Simulation summary

r2SCAN+D3(BJ) predicts that a sheet of ScSbSe2Te (Cm) (2 layers) has a theoretical smallest valence-to-conduction band gap at the same k-point of 0.461 eV.
HSE06+D3(BJ) gives Si(Bi) in tetradymite-type Bi2Te2Se (substituted fraction x = 1/14) a substitution energy of 1.47 eV.
GGA-PBEsol gives the (0001) VCo3Ni3 surface (P63/m, hexagonal) (film 10.0 angstroms in thickness) (remark: doubtful) a magnetic moment per atom of 0.65 μ_B/atom.
TM gives PdAg4Sn (C2/m) (remark: doubtful: it includes the strain energy of another functional's geometry) a ΔH_f of -0.13 eV/atom.
r2SCAN+D3(BJ) gives WMoSSe3 (P21/m, monoclinic) a lattice parameter along the a axis of 5.655 Å, a b of 3.268 Å and a lattice constant c of 12.93 Å.
optB88-vdW gives NiCu2Zn3 (P4/mmm, tetragonal) a density of states within about 0.4 eV of the Fermi energy of 0.340 states/eV per atom.
HSEsol gives Cd3SSe2 (P63mc) a theoretical smallest valence-to-conduction band gap at the same k-point of 1.484 eV.
MS-PBEl gives neutral V(Se) in Fr3TeSe (P-6, hexagonal) (30-atom supercell, elemental reference states) (remark: doubtful: it includes the strain energy of another functional's geometry) an energy of formation of 0.92 eV.
SCAN gives Mg3Be3NiO8 (C2/m, monoclinic) a m_h* (harmonic average over directions) of 1.262 mₑ.
AM05 gives In2MnZr2S6 (C2/m, monoclinic) (remark: not the ground state) a magnetic moment per atom of 0.45 μ_B/atom.
SOGGA gives P(N) (next to 5 Al and 1 Ga) in GaAl2N3 (P4/nmm, tetragonal) (substituted fraction x = 1/24) (remark: doubtful: it includes the strain energy of another functional's geometry) a substitution energy of 5.36 eV.
r2SCAN meta-GGA predicts that BaSrS12 (C2) has a cell volume per atom of 27.5 Å^3/atom.
HSE06 hybrid DFT gives Ba(K) in KRhSe2 (R-3m, rhombohedral) (x_Ba = 25%) a theoretical widest gap in the density of states around E_F of 1.623 eV and a theoretical HOMO-LUMO energy gap ΔE_HL of 0.000 eV.
HSE06 hybrid DFT predicts that PdPtSi2S6 (Cm, monoclinic) (remark: doubtful: it includes the strain energy of another functional's geometry) has a mixing enthalpy with respect to C2/m PdSiS3 and C2/m PtSiS3 of -0.884 meV/atom.
r2SCAN meta-GGA predicts that Sr2Au2Al (Fdd2, orthorhombic) has a theoretical energy band gap of 0.00 eV.
EAM (force field) gives CoPdNi3 (R3m, rhombohedral) a VRH shear modulus G of 61.14 GPa, an E_Hill of 162.9 GPa, a C11 of 267.2 GPa, a C12 of 121.8 GPa, a C13 of 99.95 GPa and a C33 of 277.7 GPa.
GGA-PBEsol gives MgPtSi (Pnma, orthorhombic) a density of states within about 0.4 eV of the Fermi energy of 0.303 states/eV per atom.
HISS gives the (110) In2AlAs3 surface (C2221, orthorhombic) (film 5.6 angstroms in thickness) (remark: doubtful: the cells may differ in a second way, such as a distortion that only some of them made, so their differences needn't come from the stated change) an EA of 3.90 eV.
GGA-PBEsol gives neutral V(In) in Ta2NbIn2S6 (C2, monoclinic) (supercell of 33 atoms) a density of states within about 0.4 eV of the Fermi energy of 0.353 states/eV per atom.
HSE06 hybrid DFT predicts that neutral V(Hg) (site 2 of 3) in CdHg3Zn2Te6 (Pm, monoclinic) (supercell of 24 atoms) (remark: doubtful: the run may have ended in a false, metastable or unconverged electronic or spin state) has a theoretical widest gap in the density of states around E_F of 0.957 eV and a theoretical HOMO-LUMO energy gap ΔE_HL of 0.000 eV.
PET-OMat-S (machine-learned potential) gives the (100) YMnVSi2 surface (I-4m2, tetragonal) (film 5.7 angstroms in thickness) a surface formation energy of 1.88 J/m².
r2SCAN meta-GGA predicts that TaNb3Cr4B8 (Cm, monoclinic) has an avg. distance from Nb to its 7 NNs of 2.347 Å and an avg. distance from Ta to its 7 NNs of 2.346 Å.
optB86b-vdW predicts that Sc2Cu4Al5Ga (Cmmm) has a density of states within about 0.4 eV of the Fermi energy of 0.312 states/eV per atom.
GGA-PBEsol gives Li(Ga) in Ca2GaAl2 (C2/m, monoclinic) (substituted fraction x = 1/6) a substitution energy of 1.21 eV.
HSE06 hybrid DFT predicts that the (100) Ta4Ga2C surface (Pbam, orthorhombic) (film 7.2 angstroms in thickness) has a work function φ of 4.37 eV.
PET-MAD-S 1.6 (machine-learned potential) gives Al(Si) (site 1 of 2) in HfWSi2C4 (P3m1, trigonal) (substituted fraction x = 1/8) a substitution energy of 0.41 eV.
HISS predicts that CaGaBSnO6 (R3, rhombohedral) has a K_0 of 114 GPa.
r2SCAN meta-GGA predicts that InAl2BP4 (C2, monoclinic) has a theoretical widest gap in the density of states around E_F of 0.813 eV and a theoretical HOMO-LUMO energy gap ΔE_HL of 0.813 eV.
HSE06 hybrid DFT predicts that neutral Sn(Cu) in Ni6AuCu2Sn3 (I4/mmm, tetragonal) (supercell of 24 atoms) has a density of states within about 0.4 eV of the Fermi energy of 0.335 states/eV per atom.
GGA-PBEsol gives Co substituting for Fe (next to 7 Al and 3 Fe) in LaFe5Al7 (C2) (1 in 10) a density of states within about 0.4 eV of the Fermi energy of 0.699 states/eV per atom, a spin polarization P close to the Fermi level of -18.11 %, a net μ_spin per cell of 14.75 μB and a highest spin moment of any atom of 2.056 μB.
GGA-PBEsol gives Cr(Mo) (site 1 of 2) in ZrV3Mo2N6 (P3m1, trigonal) (x_Cr = 25%) a density of states within about 0.4 eV of the Fermi energy of 0.519 states/eV per atom.
r2SCAN meta-GGA predicts that the (110) ZrPd2Ag surface (P4/mmm, tetragonal) (film 4.8 angstroms in thickness) has a mean distance to the closest neighbouring atom of 2.674 Å, a slab thickness d between the centres of the outermost atoms of 2.793 Å and a smallest interatomic separation of 2.630 Å.